DFT results

We ran PET-OMat-S (machine-learned potential) on GeK₂S₃SeTh (Pm) and found that its lowest optical phonon at the zone centre (negative if imaginary) is -94.02 cm⁻¹.
We ran N12 on Cu₃Pd (I4/mmm) and found that its lowest optical phonon at the zone centre (negative if imaginary) is 136.7 cm⁻¹.
We ran DFT-PBEsol on SnGe3 (I-42d) and found that its lowest optical phonon at the zone centre (negative if imaginary) is 56.83 cm⁻¹.
We ran DFT-PBEsol on Al₅In₃P₆Sb₂ (R3m) and found that its lowest optical phonon at the zone centre (negative if imaginary) is 23.91 cm⁻¹.